Relaxed structures from a DFT study of Au on B's site at the As core of the 30° Shockley partial in BAs (F-43m)

They can include metastable forms and reference structures, such as a clean host or a free molecule. Learned potentials proposed many of the starting structures, and made any amorphous part.

The defect in the dipole's cell (As288AuB287, charge +2), relaxed in r2SCAN:
576
Lattice="18.0959 -16.6167 0.8433 17.1672 16.6167 -0.6945 0 0 13.5337" pbc="T T T"
As 10.548 7.951 -0.284
B 12.524 8.633 -0.181
B 24.255 8.631 -0.2
As 12.543 10.719 -0.154
B 20.444 3.109 -0.051
As 14.512 5.166 -0.133
As 20.395 5.177 -0.096
B 16.472 5.856 -0.102
B 22.335 5.873 -0.136
As 16.456 7.933 -0.112
As 22.314 7.934 -0.142
B 18.412 8.619 -0.102
As 18.418 10.693 -0.073
B 14.519 11.396 -0.09
B 20.368 11.378 -0.086
As 18.508 2.413 -0.029
As 14.569 13.473 -0.015
As 20.387 13.451 -0.02
B 16.541 14.166 0.011
B 12.787 0.29 0.072
B 22.661 -2.406 0.22
B 10.983 -2.602 0.335
As 10.964 -0.597 0.303
B 9.046 -5.315 0.427
As 26.69 -3.017 0.417
As 7.083 -5.945 0.516
B 26.684 -5.128 0.463
As 9.048 -3.299 0.451
B 5.154 -2.473 0.642
B 28.708 -2.375 0.771
As 5.138 -0.365 0.819
B 3.275 0.361 0.87
As 34.767 -0.356 0.981
B 32.851 0.351 1.026
As 3.525 2.441 1.019
B 5.531 3.122 1.086
As 28.854 -0.298 1.159
As 5.584 5.199 1.155
B 29.116 3.182 1.301
As 29.141 5.231 1.333
B 7.568 5.868 1.304
As 9.638 2.325 1.439
B 9.563 8.662 1.376
As 27.183 2.52 1.491
B 11.589 3.071 1.532
As 11.551 5.157 1.468
As 23.321 5.192 1.543
B 13.517 5.855 1.54
B 25.253 5.909 1.45
As 13.509 7.938 1.527
As 25.238 7.955 1.462
As 15.563 2.404 1.64
As 21.436 2.422 1.641
B 17.512 3.099 1.646
B 23.363 3.126 1.582
As 17.463 5.171 1.599
B 19.412 5.86 1.594
As 19.39 7.929 1.586
B 15.475 8.624 1.575
B 21.337 8.615 1.562
As 15.488 10.702 1.605
As 21.334 10.678 1.587
B 17.45 11.389 1.627
As 25.403 -0.295 1.749
B 21.54 0.35 1.724
As 17.489 13.465 1.697
B 19.441 14.161 1.695
B 17.745 -13.475 1.85
As 13.766 -0.378 1.798
As 19.608 -0.348 1.754
B 9.887 0.257 1.842
B 15.691 0.332 1.764
As 15.79 -14.175 1.863
As 17.799 -11.402 1.913
B 19.759 -10.712 1.925
As 19.782 -8.635 1.95
As 15.859 -5.882 1.938
B 17.805 -5.188 1.923
As 17.762 -3.116 1.871
B 13.852 -2.455 1.895
B 19.706 -2.421 1.866
As 8.043 -0.598 1.884
B 13.918 -10.705 1.965
As 13.926 -8.644 1.986
B 15.872 -7.951 1.951
B 21.745 -7.946 1.988
As 21.742 -5.868 1.969
B 11.966 -5.265 2.026
B 23.703 -5.169 2.029
As 11.946 -3.223 2.004
As 23.672 -3.09 1.96
B 25.624 -2.357 2.018
As 25.69 -8.652 2.126
B 10.025 -7.991 2.092
As 10.019 -5.947 2.109
B 8.061 -2.607 2.15
As 27.677 -5.854 2.198
B 6.109 -5.264 2.233
B 27.169 0.57 2.177
As 6.114 -3.213 2.282
B 29.662 -5.195 2.369
As 29.706 -3.114 2.45
B 31.706 -2.442 2.526
As 2.345 -0.359 2.535
B 6.285 0.317 2.468
B 0.437 0.351 2.571
As 31.9 -0.357 2.701
B 30.022 0.348 2.785
As 6.536 2.388 2.768
As 30.08 2.451 2.937
B 8.57 3.013 3.043
As 8.571 5.133 3.027
B 28.171 5.916 3.046
B 26.211 3.284 3.144
As 26.208 5.287 3.14
B 10.547 5.848 3.126
As 10.549 7.949 3.1
B 22.343 5.871 3.246
As 22.319 7.934 3.241
B 12.523 8.633 3.204
B 24.265 8.622 3.183
As 12.54 10.721 3.232
As 12.613 2.391 3.275
As 24.328 2.457 3.278
B 14.568 3.095 3.309
B 20.452 3.107 3.329
As 14.518 5.171 3.252
As 20.401 5.177 3.286
B 16.475 5.86 3.281
As 16.459 7.936 3.271
B 18.415 8.622 3.281
As 18.423 10.697 3.309
B 14.515 11.396 3.298
B 20.376 11.383 3.296
B 18.626 0.341 3.438
B 24.368 0.369 3.387
As 18.514 2.413 3.35
As 14.56 13.474 3.377
As 20.408 13.458 3.356
B 16.53 14.166 3.404
As 18.692 -14.175 3.537
As 16.695 -0.354 3.458
As 22.485 -0.335 3.452
B 12.746 0.32 3.468
B 14.847 -13.469 3.58
B 20.665 -13.472 3.557
As 14.883 -11.401 3.638
As 20.728 -11.399 3.621
B 16.832 -10.71 3.614
As 16.848 -8.639 3.638
B 18.801 -7.948 3.637
As 18.791 -5.875 3.623
B 14.88 -5.203 3.634
B 20.745 -5.184 3.642
As 14.844 -3.132 3.585
As 20.702 -3.111 3.583
B 16.777 -2.429 3.552
B 22.648 -2.404 3.605
As 10.816 -0.415 3.57
B 22.703 -10.716 3.676
As 22.731 -8.633 3.696
B 12.955 -7.974 3.698
As 12.947 -5.922 3.695
B 10.934 -2.487 3.666
As 11.008 -8.658 3.76
B 24.704 -7.944 3.785
As 24.713 -5.849 3.753
B 9.032 -5.258 3.819
B 26.689 -5.136 3.843
As 9.019 -3.199 3.835
As 26.704 -3.031 3.793
As 7.087 -5.939 3.9
B 5.194 -2.478 4.015
B 27.228 0.564 4.004
B 28.735 -2.393 4.133
As 5.308 -0.388 4.145
B 3.387 0.346 4.209
As 34.734 -0.356 4.396
As 28.985 -0.322 4.423
B 32.814 0.35 4.444
As 3.549 2.434 4.39
B 5.548 3.113 4.453
As 5.593 5.194 4.528
As 27.214 2.511 4.724
B 29.135 3.189 4.653
As 29.147 5.234 4.709
B 7.579 5.857 4.674
As 9.617 2.352 4.848
B 9.563 8.664 4.758
B 11.592 3.08 4.918
As 11.554 5.164 4.854
As 23.32 5.196 4.935
B 13.522 5.86 4.924
B 25.252 5.914 4.863
As 13.512 7.941 4.91
As 25.24 7.961 4.865
B 21.34 8.619 4.944
As 25.527 -0.28 5.011
As 15.582 2.412 5.022
As 21.434 2.423 5.033
B 17.525 3.104 5.029
B 23.358 3.13 4.974
As 17.469 5.176 4.981
B 19.417 5.864 4.976
As 19.394 7.933 4.969
B 15.479 8.625 4.958
As 15.493 10.703 4.987
As 21.337 10.682 4.971
B 17.456 11.391 5.009
As 13.783 -0.364 5.147
B 15.706 0.339 5.125
B 21.526 0.35 5.13
As 17.5 13.466 5.076
B 19.458 14.163 5.07
B 17.738 -13.473 5.241
As 19.607 -0.347 5.152
B 9.797 0.297 5.231
As 15.781 -14.175 5.257
As 17.795 -11.4 5.299
B 13.923 -10.707 5.348
B 19.755 -10.707 5.311
As 19.781 -8.631 5.334
B 15.874 -7.952 5.335
As 15.863 -5.884 5.323
B 17.807 -5.189 5.307
As 11.93 -3.158 5.341
As 17.765 -3.117 5.255
As 23.684 -3.075 5.336
B 13.855 -2.44 5.264
B 19.707 -2.421 5.253
As 13.93 -8.65 5.373
B 21.744 -7.94 5.371
As 21.744 -5.861 5.352
B 11.958 -5.227 5.383
B 23.708 -5.157 5.407
B 25.649 -2.343 5.38
As 25.692 -8.656 5.503
B 10.028 -7.988 5.468
As 10.023 -5.943 5.474
As 27.673 -5.851 5.583
B 6.112 -5.259 5.618
B 8.045 -2.565 5.579
As 6.115 -3.208 5.674
B 29.656 -5.189 5.758
As 29.692 -3.103 5.845
B 31.686 -2.435 5.918
As 8.038 -0.555 5.923
As 2.404 -0.358 5.885
B 6.229 0.339 5.876
B 0.486 0.352 5.93
As 31.8 -0.343 6.119
B 29.851 0.381 6.208
As 6.521 2.405 6.158
As 30.03 2.462 6.329
B 8.564 3.046 6.439
As 8.567 5.156 6.41
B 28.177 5.908 6.43
B 26.273 3.117 6.516
As 26.243 5.2 6.517
B 10.549 5.86 6.508
As 10.551 7.957 6.481
As 14.528 5.182 6.635
B 22.339 5.878 6.631
As 22.319 7.941 6.625
B 12.527 8.637 6.585
B 24.26 8.641 6.566
As 12.545 10.721 6.612
B 24.518 0.381 6.738
As 12.635 2.409 6.651
As 18.516 2.417 6.735
As 24.351 2.441 6.654
B 14.585 3.108 6.689
B 20.45 3.112 6.715
As 20.4 5.182 6.67
B 16.484 5.867 6.664
As 16.464 7.941 6.655
B 18.419 8.626 6.665
As 18.425 10.699 6.693
B 14.52 11.398 6.677
B 20.377 11.386 6.679
As 20.404 13.459 6.741
As 16.702 -0.351 6.829
As 22.565 -0.334 6.815
B 12.822 0.337 6.816
B 18.62 0.343 6.817
As 14.57 13.475 6.753
B 16.543 14.168 6.779
As 18.706 -14.174 6.913
B 20.676 -13.474 6.93
B 16.776 -2.426 6.931
As 10.924 -0.381 6.873
B 14.823 -13.476 6.97
As 14.875 -11.405 7.025
As 20.732 -11.399 6.998
B 16.827 -10.713 7
As 16.847 -8.639 7.023
B 18.801 -7.947 7.022
As 18.794 -5.872 7.007
B 14.878 -5.199 7.012
B 20.749 -5.18 7.025
As 14.842 -3.128 6.959
As 20.709 -3.105 6.965
B 10.952 -2.472 7.031
B 22.662 -2.404 6.986
B 22.705 -10.716 7.051
As 11.002 -8.652 7.145
As 22.732 -8.631 7.074
B 12.95 -7.965 7.073
As 12.938 -5.903 7.064
As 24.709 -5.84 7.131
B 24.702 -7.932 7.156
B 9.056 -5.297 7.19
B 26.683 -5.125 7.227
As 9.059 -3.274 7.195
As 26.689 -3.015 7.183
As 7.093 -5.931 7.282
B 5.179 -2.466 7.398
B 28.707 -2.374 7.538
As 5.237 -0.363 7.54
B 3.345 0.358 7.612
As 34.769 -0.355 7.749
B 32.852 0.351 7.795
As 3.538 2.444 7.775
B 5.536 3.127 7.839
As 28.852 -0.297 7.927
As 5.586 5.209 7.909
B 7.562 5.91 8.035
B 29.116 3.183 8.069
As 29.141 5.231 8.102
B 9.563 8.674 8.136
As 9.649 2.398 8.209
As 11.566 5.185 8.232
B 25.255 5.916 8.218
As 25.241 7.965 8.229
As 27.182 2.521 8.259
B 11.614 3.108 8.29
B 23.364 3.129 8.35
As 23.323 5.197 8.31
B 13.531 5.873 8.306
As 13.517 7.951 8.293
B 15.482 8.632 8.341
B 21.345 8.626 8.328
As 15.588 2.418 8.406
As 21.437 2.424 8.409
B 17.529 3.11 8.414
As 17.473 5.181 8.367
B 19.42 5.869 8.361
As 19.398 7.938 8.353
As 15.494 10.709 8.372
As 21.345 10.691 8.353
B 17.456 11.395 8.393
As 8.127 -0.54 8.537
As 13.84 -0.358 8.508
As 19.61 -0.346 8.521
As 25.401 -0.295 8.517
B 9.948 0.341 8.515
B 15.74 0.345 8.498
B 21.541 0.351 8.492
As 17.498 13.47 8.462
B 19.456 14.165 8.456
As 15.791 -14.175 8.632
B 17.745 -13.474 8.617
As 17.764 -3.114 8.636
B 13.867 -2.435 8.644
B 19.707 -2.42 8.633
As 17.799 -11.401 8.68
B 13.918 -10.705 8.733
B 19.759 -10.71 8.692
As 19.782 -8.634 8.717
B 15.872 -7.95 8.718
As 15.86 -5.881 8.704
As 21.741 -5.866 8.736
B 17.806 -5.187 8.689
As 11.942 -3.158 8.714
As 23.671 -3.089 8.727
As 13.926 -8.643 8.753
B 21.745 -7.944 8.754
B 11.961 -5.223 8.762
B 23.703 -5.167 8.794
B 25.623 -2.356 8.785
As 25.685 -8.626 8.873
B 10.025 -7.972 8.862
As 10.019 -5.917 8.876
B 8.08 -2.544 8.877
B 27.168 0.57 8.946
As 27.678 -5.846 8.962
B 6.123 -5.243 8.997
As 6.138 -3.188 9.042
B 29.664 -5.19 9.134
As 29.707 -3.111 9.216
B 6.368 0.338 9.21
B 31.707 -2.441 9.292
As 2.383 -0.356 9.283
B 0.462 0.351 9.327
As 31.9 -0.356 9.468
As 6.538 2.42 9.518
B 30.022 0.348 9.552
As 30.081 2.45 9.704
B 8.526 3.165 9.735
As 8.552 5.229 9.745
B 28.171 5.922 9.812
B 26.211 3.286 9.911
As 26.209 5.29 9.906
B 10.548 5.88 9.88
As 10.554 7.971 9.863
B 24.271 8.637 9.949
As 12.635 2.418 10.027
As 24.328 2.458 10.046
As 14.529 5.186 10.019
B 16.484 5.87 10.048
B 22.346 5.878 10.013
As 16.464 7.943 10.038
As 22.323 7.943 10.008
B 12.528 8.645 9.97
B 18.419 8.628 10.048
As 12.544 10.729 9.999
As 11.048 -0.384 10.101
As 18.517 2.416 10.121
B 14.583 3.114 10.073
B 20.454 3.11 10.099
As 20.404 5.181 10.054
As 18.427 10.702 10.075
B 14.518 11.401 10.065
B 20.381 11.389 10.061
As 14.564 13.477 10.143
As 20.417 13.463 10.122
As 16.695 -0.352 10.222
As 22.482 -0.335 10.222
B 12.889 0.35 10.159
B 18.625 0.343 10.207
B 24.367 0.369 10.156
B 16.536 14.168 10.167
As 18.699 -14.174 10.299
B 14.847 -13.468 10.347
B 20.671 -13.473 10.318
As 14.842 -3.127 10.344
B 16.776 -2.426 10.316
As 14.883 -11.399 10.405
As 20.731 -11.399 10.384
B 16.832 -10.709 10.381
B 22.705 -10.714 10.438
As 16.848 -8.637 10.405
B 18.801 -7.947 10.405
As 12.941 -5.899 10.445
As 18.791 -5.873 10.391
B 14.88 -5.197 10.395
B 20.745 -5.183 10.41
As 20.701 -3.11 10.352
B 10.969 -2.445 10.407
B 22.647 -2.405 10.374
As 11.006 -8.65 10.525
As 22.732 -8.631 10.46
B 12.951 -7.959 10.455
B 24.704 -7.939 10.547
As 24.713 -5.846 10.519
B 9.034 -5.199 10.587
B 26.69 -5.134 10.61
As 9.024 -3.106 10.603
As 26.704 -3.03 10.561
As 7.094 -5.917 10.667
B 5.207 -2.473 10.78
B 27.228 0.564 10.772
B 28.736 -2.392 10.9
As 5.343 -0.384 10.903
B 3.41 0.346 10.964
As 34.745 -0.354 11.153
As 28.985 -0.321 11.19
B 32.821 0.351 11.205
As 3.551 2.435 11.151
B 5.544 3.117 11.217
As 5.592 5.199 11.293
B 29.135 3.19 11.418
B 7.572 5.875 11.436
As 27.214 2.512 11.491
As 9.503 2.598 11.451
As 29.147 5.236 11.473
B 9.563 8.668 11.526
B 11.559 3.094 11.645
As 11.554 5.184 11.611
B 25.252 5.916 11.629
As 25.24 7.964 11.631
B 23.357 3.13 11.741
As 17.467 5.175 11.75
As 23.32 5.197 11.702
B 13.525 5.868 11.688
B 19.414 5.863 11.744
As 13.514 7.947 11.676
As 19.391 7.931 11.736
B 15.48 8.628 11.725
B 21.337 8.617 11.712
As 21.331 10.678 11.739
As 25.527 -0.28 11.778
As 15.574 2.41 11.791
As 21.432 2.423 11.802
B 17.519 3.103 11.798
As 15.494 10.704 11.754
B 17.456 11.391 11.775
As 17.5 13.467 11.841
B 19.458 14.163 11.836
As 13.779 -0.372 11.919
As 19.597 -0.348 11.925
Au 9.744 0.273 11.946
B 15.699 0.336 11.9
B 21.52 0.35 11.901
As 15.784 -14.175 12.022
B 17.741 -13.474 12.005
As 17.76 -3.115 12.023
B 13.859 -2.444 12.03
B 19.702 -2.421 12.021
As 17.797 -11.401 12.065
B 13.921 -10.701 12.112
B 19.759 -10.709 12.077
As 13.927 -8.64 12.135
As 19.782 -8.632 12.101
B 15.872 -7.949 12.101
B 21.747 -7.943 12.139
As 15.859 -5.88 12.089
As 21.745 -5.862 12.12
B 11.958 -5.223 12.142
B 17.804 -5.187 12.074
As 11.936 -3.159 12.105
As 23.684 -3.078 12.105
B 25.649 -2.344 12.148
B 10.025 -7.978 12.23
As 10.019 -5.927 12.235
B 23.71 -5.161 12.177
As 25.689 -8.645 12.272
As 27.674 -5.849 12.351
B 6.105 -5.265 12.387
B 8.021 -2.541 12.396
B 29.657 -5.187 12.525
As 6.1 -3.217 12.451
As 29.693 -3.102 12.612
As 2.402 -0.358 12.645
B 31.688 -2.434 12.683
B 6.104 0.347 12.708
B 0.486 0.351 12.69
As 31.804 -0.343 12.882
As 6.488 2.405 12.933
As 7.82 -0.575 12.989
B 29.853 0.381 12.973
As 30.031 2.462 13.094
B 8.528 3.047 13.179
As 8.552 5.162 13.185
B 28.177 5.907 13.192
B 26.272 3.117 13.282
As 26.243 5.199 13.282
B 10.542 5.849 13.276
As 12.579 2.371 13.41
As 24.351 2.44 13.421
B 14.547 3.084 13.449
B 24.517 0.38 13.504
As 16.674 -0.355 13.614
As 22.564 -0.335 13.582
B 18.601 0.34 13.595
As 18.707 -14.175 13.678
B 14.824 -13.475 13.734
B 20.678 -13.476 13.696
As 14.834 -3.129 13.733
As 20.708 -3.106 13.732
B 16.768 -2.428 13.703
As 14.875 -11.403 13.789
As 20.735 -11.401 13.765
B 16.828 -10.712 13.765
B 22.709 -10.72 13.823
As 16.846 -8.639 13.788
As 22.733 -8.635 13.844
B 12.948 -7.964 13.839
B 18.801 -7.947 13.788
As 12.935 -5.903 13.834
As 18.792 -5.873 13.774
B 14.874 -5.2 13.781
B 20.748 -5.181 13.792
As 11 -8.653 13.906
B 24.705 -7.943 13.935
As 24.711 -5.848 13.905
